Within r²SCAN+U, quadruple perovskite EuCu₃Mn₄O₁₂ is found to have a reflectivity (450 nm) of 30 %, a reflectivity (550 nm) of 24 %, a reflectivity (633 nm) of 24 % and a reflectivity (650 nm) of 24 %.
Zr2NiAs (P21/m) was studied in r2SCAN, where its reflectivity (450 nm) equals 45 %, its reflectivity (550 nm) equals 41 %, its reflectivity (633 nm) equals 46 % and its reflectivity (650 nm) equals 46 %.
Ti₃C₂P (P6₃/mmc) was studied in r2SCAN, where its reflectivity (450 nm) equals 50 %, its reflectivity (550 nm) equals 50 %, its reflectivity (633 nm) equals 55 % and its reflectivity (650 nm) equals 54 %.
SrCa₂Pd₆PtB₂ (R3̄m) was studied in r2SCAN, where its reflectivity (450 nm) equals 50 %, its reflectivity (550 nm) equals 58 %, its reflectivity (633 nm) equals 57 % and its reflectivity (650 nm) equals 58 %.
Within r2SCAN, Cu6ScO8Cl (Fm-3m) is found to have a reflectivity (450 nm) of 26 %, a reflectivity (550 nm) of 28 %, a reflectivity (633 nm) of 27 % and a reflectivity (650 nm) of 26 %.
Within r2SCAN, Mg₁₆TaAl₁₂ (I4̄3m) is found to have a reflectivity (450 nm) of 79 %, a reflectivity (550 nm) of 80 %, a reflectivity (633 nm) of 78 % and a reflectivity (650 nm) of 78 %.
TlAg2AsSe4 (I222) was studied in r²SCAN+rVV10, where its reflectivity (450 nm) equals 34 %, its reflectivity (550 nm) equals 33 %, its reflectivity (633 nm) equals 32 % and its reflectivity (650 nm) equals 31 %.
Within r2SCAN, Ca3YZr2N6 (C2/m) is found to have a reflectivity (450 nm) of 22 %, a reflectivity (550 nm) of 30 %, a reflectivity (633 nm) of 27 % and a reflectivity (650 nm) of 26 %.